First-principles data

1. Cu at the Σ3 (111)[1-10] symmetric tilt grain boundary in bcc W, interstitial site, solute coverage 5.75 atoms/nm²: PBEsol with spin–orbit coupling + Landauer transport (remark: the same calculation in r2SCAN missed its lab check on pure metals' clean boundaries; may not be converged) solute contribution to the specific grain boundary resistance -0.4 fΩ m², RA 1.04 fΩ m², average probability of electron reflection 45.2 %, Landauer conductance divided by cross-sectional area 0.4337 ×10¹⁵ S/m²
2. beryllium selenide BeSe (F-43m), sheared along [-1-12] on (111), cell otherwise free to relax: r2SCAN lowest vibrational frequency of a small supercell strained 28% in shear (rigid translations removed, imaginary shown as negative) 2.46 THz
3. bixbyite In2O3 (Ia-3), point defect Tc_{In}, charge +2, spin 1, on the In site with 6 O at a mean 2.19 Å, about C2 symmetry, nucleus: O with 1 Tc at 1.92 Å and 3 In at 2.31 to 2.36 Å, 1.92 Å from the atom with the most spin, mean of 2 alike: r2SCAN on HSE06 geometries (remark: in a test radical the isotropic part was over 25% off the all-electron value) ¹⁷O hyperfine coupling (Axx + Ayy + Azz)/3 -7.54 MHz, A_dip(¹⁷O) (A∥ = A_iso + 2A_dip) 3.72 MHz
4. hydroxylated hexagonal La2O3(0001), with 10.0 OH per nm², band of the O-H stretch of weakly hydrogen-bonded OH bonded to three La (the lower in wavenumber of 2 such; one mode per cell) at the reacting site before the step O-H* + O-HfCl3* → (O)2HfCl2* + HCl (earlier: HfCl4 binds at O-H and loses Cl as HCl), 1.2 nm² cell: PBEsol (remark: not checked against measurements; one of several forms of this termination; rough, from few k-points) IR intensity per cell summed over both in-plane directions 280 km/mol
5. amorphous oxide of Ga and Zn in the atomic ratio 2:1, Ga atom (with a share of the trapped electrons; neighbours O at 1.84, 1.85 and 1.95 Å; nearest metal Ga at 2.43 Å; 1.62 Å from the defect) at an O vacancy (charge 0; the missing O was bonded to 2 Ga and 2 Zn; nearest metals Ga at 1.6 Å, Ga at 1.8 Å, Zn at 2.5 Å, Zn at 2.6 Å and Zn at 2.8 Å): HSE06 ΔSCF on r2SCAN geometries (remark: not checked against measurements; a learned potential made the glass) Ga 2p core-level shift (CLS) from the mean Ga binding energy in the pristine film -0.69 eV
6. clean TiN(100), surface Ti atom (bonded to 5 N, and to I of the adsorbate; 0.1 Å below the adsorbate-free surface's top heavy atom; one of 2 alike) beside the adsorbed product of the step SiH2I2 → SiH2I* + I*, adsorbed at an areal density of 0.86/nm²: r2SCAN+rVV10 (remark: the program warned about the relaxation's electronic state; the product may have lower forms) d_min(Ti–N) 2.07 Å, Ti-N bond length (max) 2.13 Å, bond length between surface Ti and adsorbate I 3.01 Å
7. CHCHO* on Ir(100): optB88-vdW//rev-vdW-DF2 (remark: the same calculation in rev-vdW-DF2 missed its lab check) energy of formation from CH4(g), H2O(g) and H2(g) 1.53 eV
8. surface reaction (CH3)2NNH2(ads) → N(CH3)2(ads) + NH2(ads) on NH-covered Mo(110) (10.7 NH per nm²), in-plane cell area 1.12 nm²: rev-vdW-DF2 (remark: this method missed its lab check on clean surfaces' barriers; it binds differently on the clean surface; further bonds break past the saddle) transition-state energy relative to that on the clean surface, both referenced to the gas phase 1.55 eV
9. tungsten carbide WC (P-6m2), point defect Be_{C}, chemical-potential range limited by precipitation of the pure elements or by vacancies forming spontaneously, without other compounds as competing phases: optB86b-vdW on r2SCAN geometries (remark: not checked against measurements) defect formation energy of dissolved Be, W-rich chemical potentials, bulk Be reference 3.11 eV, defect formation energy of dissolved Be, C-rich chemical potentials, bulk Be reference 3.60 eV
10. titanium tantalum nitride TiTaN2 (I4_1/amd), Si diffusing interstitially, alloy with an ordered atomic arrangement: optB86b-vdW on r2SCAN geometries (remark: not checked against measurements; sensitive to the numerical settings) Em along [100] 1.25 eV, barrier to long-range 3D migration 1.62 eV, highest saddle-point energy along the Si diffusion path relative to bulk Si 9.51 eV, Em for the direct interstitial mechanism, solute never residing on a host site 1.09 eV
11. wurtzite GaN, Fe_{Ga}–F_{i} pair, charge -1, spin 5/2, about Cs symmetry, nucleus: Ga with 4 N at 1.91 to 1.95 Å, 3.2 Å from the atom with the most spin, mean of 2 alike: HSE06 (remark: the isotropic part lacks core polarization) ⁶⁹Ga isotropic hyperfine coupling 3.81 MHz, dipolar hyperfine coupling T(⁶⁹Ga) (A∥ = A_iso + 2T) 0.77 MHz
12. Al3O3N with an amorphous structure, one triplet O2 molecule, bottleneck of one cell, d(center–nearest atom) = 1.08 Å in the unperturbed host, guest–host d_min = 2.01 Å for O···Al: r2SCAN on r2SCAN+rVV10 geometries (remark: not checked against measurements; a learned potential made the glass; bonds of the glass change; the search can miss sites where the gas takes an electron or reacts; for the intact gas, which may also react with the glass; the gas is partly an ion, which semilocal DFT favours; some of the gas's spin passes to the glass; the barrier is only a lower bound for its path) permeation barrier (highest point on the lowest-barrier path through the glass, relative to the free gas) 3.86 eV, overall diffusion barrier along the optimal minimum-energy path (MEP) through the glass, referenced to the lowest-energy site 1.77 eV
13. glassy InGaZnO4, In atom (neighbours O at 2.06, 2.18, 2.20, 2.21, 2.27 and 2.32 Å; nearest metal Ga at 3.08 Å; 6.27 Å from the defect) at an O vacancy holding one H (charge 0; as H on metal; the missing O was bonded to 3 In and 1 Zn; nearest metals Zn at 1.8 Å, In at 2.2 Å, In at 2.4 Å, In at 2.4 Å and Ga at 3.7 Å): LAK on r2SCAN geometries (remark: not checked against measurements; a learned potential made the glass; it may ionize in a larger cell; the isotropic part lacks core polarization; this form is never the stable one in HSE06) Fermi contact term for ¹¹⁵In 101 MHz, ¹¹⁵In A-tensor principal value (smallest by absolute value) 98.0 MHz, intermediate-magnitude principal value of the ¹¹⁵In hyperfine tensor 98.0 MHz, principal value of A(¹¹⁵In) with the largest magnitude 107 MHz
14. clean Co(0001), ordered monolayer of the carboxylic acid C8H8O2 (R-COOH → RCOO* + ½ H2, R = benzyl): optB88-vdW on rev-vdW-DF2 geometries (remark: not checked against measurements; a small difference, which magnifies errors) energy change per molecule added on taking the packing density from 3.17 to 3.81 per nm² (negative if energy is released) -2.2 eV, energy change per molecule added on taking the packing density from 3.81 to 4.76 per nm² (negative if energy is released) -1.3 eV
15. sphalerite-type Al0.75Sc0.25N with Zn and Si occupying 4.17% and 4.17% of the cation sublattice, respectively, σ = 0, single SQS configuration, Al32Sc12Si2Zn2N48: PBEsol (remark: not checked against measurements) lattice constant a 4.492 Å
16. reaction Al(CH3CH(CH2)CH3)2* → Al(CH3CH(CH2)CH3)* + CH3CH(CH2)CH3* on Al-terminated D023-ZrAl3(110): rev-vdW-DF2 (remark: this method puts whole depositions too far uphill) energy of reaction with all species adsorbed separately -0.08 eV
17. SiO2/Si3N4 stack, Si atom (bonded to 4 N at 1.71 to 1.84 Å; 3.1 Å from the defect's centre; 6.9 Å into the amorphous Si3N4 from the other interface) at an N vacancy (charge -2; spin moment 1 μB; 4.6 Å into the amorphous Si3N4 from the interface) in a stack: PBEsol ΔSCF on HSE06 geometries (remark: atoms' shifts narrowly missed their lab check; one small model of the interface; atoms move off their sites; the frozen core made Si's shifts 12% too large in test molecules) Si 2p core-level shift in the initial-state approximation, with respect to the same atom in the absence of the defect -1.18 eV, final-state (screening) contribution to the Si 2p binding energy shift relative to the same atom in the defect-free structure -0.07 eV
18. BN (F-43m), primary knock-on boron atom, 51.4 eV PKA bonded to 4 N, 184-atom supercell, 0 K, recoil along [1 1 0.17], 28° from the direction to a bonded neighbor, impact parameter 0.3 Å relative to the B atom 2.5 Å ahead, single trajectory: PBEsol on r2SCAN geometries (remark: not checked against measurements) maximum potential energy along the trajectory relative to the perfect crystal 39.40 eV
19. Si–N bond cleavage by aqueous H2F3⁻ in the silicon nitride cluster model Si(NH2)F2-N(SiH3)2, 3 added explicit waters, c(etchant) = 1 mol/L, along the associative path: LC-ωPBE-D3(BJ)/SMD//B3LYP-D4 (remark: this method missed its lab check; the change with temperature is unreliable; ωB97M-V's Si-N barriers are far below those from measured etch rates) log10 of the pseudo-first-order Eyring rate constant per bond in s⁻¹ at 80 °C and 1 mol/L etchant 5.1
20. As2Se3 (C2/m), point defect Li_{As}, 4i Wyckoff site, 6 Se neighbours, mean distance 2.68 Å: DD-RSH-CAM shortest Li–Se bond length, q = 0 2.57 Å, Li displacement from the ideal lattice site, charge state 0 0.37 Å, shortest Li–Se bond length, q = -2 2.61 Å, Li displacement from the ideal lattice site, charge state -2 0.07 Å
21. OH-terminated m-HfO2(-111) (terminal OH: 2.3 nm⁻², bridging OH: 2.3 nm⁻²), surface O atom (bonded to Mo of the adsorbate; accepting an H bond from O; 0.9 Å above the adsorbate-free surface's top heavy atom) beside the adsorbed product of the step O-MoCl4* + H2O → O-MoCl3(OH)* + HCl (earlier: MoCl5 binds at O-H and loses Cl as HCl), adsorbed at an areal density of 0.76/nm²: r2SCAN ΔSCF on r2SCAN+rVV10 geometries (remark: its lab check passed, but had no case like this; the product may have lower forms) O 1s binding energy (referenced to the vacuum level of the adsorbate-free surface, calibrated to one measured line) 536.46 eV, O 1s chemical shift referenced to the substrate's own O 1s line 1.25 eV, O 1s core-level shift excluding final-state screening, relative to the same line of the substrate 1.64 eV, final-state contribution to the O 1s core-level shift relative to the substrate peak -0.39 eV
22. rutile SnO2 (P4_2/mnm), N_{O}–Sb_{Sn} pair, charge +1, spin 1/2, about Cs symmetry, nucleus: O with 1 Sb at 2.00 Å and 2 Sn at 2.12 Å, 2.85 Å from the atom with the most spin, mean of 2 alike: PBEsol on HSE06 geometries ¹⁷O hyperfine coupling (Axx + Ayy + Azz)/3 -1.37 MHz, A_dip(¹⁷O) (A∥ = A_iso + 2A_dip) -4.74 MHz, nuclear quadrupole coupling constant of ¹⁷O 6.56 MHz, Voronoi spin population of the atom 0.026 electrons
23. InAlP2 (P-4m2) with Sn on 12.5% of the In sites (1.4×10²¹ cm⁻³), ordered alloy, periodic array of neutral dopants, at the undoped r2SCAN lattice, no spin-orbit coupling: TASK on r2SCAN geometries (remark: not checked against measurements; its carriers are neither clearly free nor bound) computed average position of the spin-majority impurity-derived gap band with respect to the valence band top 2.25 eV, computed lower edge of the majority-spin in-gap impurity band relative to the VBM 1.82 eV, computed E_top − E_VBM of the majority-spin in-gap impurity band 2.43 eV, degree of filling of the spin-majority impurity band in the forbidden gap 85 %, fraction of the majority-spin in-gap impurity band localized on Sn 28 %, percentage of the dopant-induced majority-spin band in the gap residing on the atoms next to tin 44 %
24. interstitial F at the Σ3 (112)[1-10] symmetric tilt grain boundary in L12 Al3Sc, 1.22 solute atoms per nm²: LAK + Landauer transport (remark: the same calculation in r2SCAN missed its lab check on pure metals' clean boundaries; may not be converged) solute contribution to the specific grain boundary resistance -0.040 fΩ m², RA 1.74 fΩ m², average probability of electron reflection 49.4 %, Landauer conductance divided by cross-sectional area 0.2838 ×10¹⁵ S/m²
25. NH2 adsorbed on hydroxylated α-Al2O3(1-102), with 4.1 terminal OH and 4.1 bridging OH per nm², coverage 0.82 per nm², intact: r2SCAN+rVV10 shortest adsorbate–surface N–Al distance 1.95 Å, shortest hydrogen bond donated by the adsorbate's N-H group, H···O distance 2.10 Å, largest change in nitrogen-hydrogen bond length on adsorption -0.012 Å
26. clean GaAs(110) surface, reaction AsH3(g) → AsH2* + H* (dissociative adsorption; AsH2 goes to the Ga atom and H to the N atom) at two bonded surface atoms (bare Ga and bare N), A = 1.35 nm² per surface cell: HSE06-D3(BJ)//r2SCAN+rVV10 (remark: r2SCAN+rVV10 missed its lab check on barriers) ΔE‡ (from the adsorbed state) 0.96 eV, relative energy of the transition state (zero = separated reactants) 0.12 eV, reverse activation energy 2.12 eV
27. zinc-blende Si0.5Ge0.5 (F-43m), point defect Cu_{Si}, ordered alloy, total magnetic moment 1 μB for q = -2 and 0 μB for q = -3: DD-r2SCAN trap level Et − Ev (2-/3-) 1.03 eV, trap depth Ec − Et (2-/3-) 0.07 eV
28. La2Si2O7 with an amorphous structure, reaction Si-O + H2 → Si-H + H-O of one molecule with one Si-O bond, scission of one typical 1.61 Å bond, first shell of attacked Si: 4 O, of departing O: 1 Si + 2 La, O-centered angles involving this bond 100° and 143°: rev-vdW-DF2 on r2SCAN+rVV10 geometries (remark: the same calculation in r2SCAN+rVV10 missed its lab check on reaction energies; a learned potential made the glass; other bonds change too; the search is unsure in glasses with a metal; the attacked bond doesn't fully break) energy change on reaction, starting from the free gas and the gas-free glass (negative when favoured) 1.01 eV
29. quartz (SiO2) (P3_221), Zr_{Si}–Vac_{Si} pair, μ_tot(q = 0) = 0 μB, μ_tot(q = -1) = 1 μB: HISS (remark: a lower electronic state was found; such values missed their lab check) E_rel (q = 0, from the q = -1 geometry) 3.14 eV, E_rel (q = -1, from the q = 0 geometry) 5.68 eV
30. non-crystalline In–Ga–Zn oxide with [In]:[Ga]:[Zn] = 1:4:1, O atom (bonded to 3 Ga; 3.66 Å from the defect) at an O vacancy (charge 0; the missing O was bonded to 2 Ga and 1 Zn; nearest metals Ga at 1.5 Å, Ga at 1.6 Å, Zn at 2.7 Å, Ga at 3.0 Å and Ga at 3.5 Å): LAK on r2SCAN geometries (remark: such values missed their lab check; a learned potential made the glass) NQCC C_Q for ¹⁷O 4.57 MHz
31. B-Ta2O5, point defect B_{O}, 8f position, 2-fold Ta coordination at mean distance 1.92 Å, μi set to the elemental phases: HSE06 (remark: an unsure finite-size correction; not checked against measurements) defect formation energy at mid-gap -0.08 eV, favored charge state for the Fermi level at the gap center 5 e, energy of formation for net charge +5 with the electron chemical potential at the VBM -11.95 eV
32. non-crystalline In–Ga–Zn oxide with [In]:[Ga]:[Zn] = 2:3:1, O atom (bonded to 1 In, 2 Ga and 1 Zn; 3.07 Å from the defect) at an O vacancy holding two H (charge +2; as one H on metal and a hydroxyl; the missing O was bonded to 1 In and 2 Ga; nearest metals Ga at 1.9 Å, In at 1.9 Å, Ga at 3.1 Å, Ga at 3.2 Å and Ga at 3.6 Å): r2SCAN (remark: such values missed their lab check; a learned potential made the glass; includes a lasting rearrangement of the glass) NQCC C_Q for ¹⁷O 3.68 MHz, η (EFG) 0.28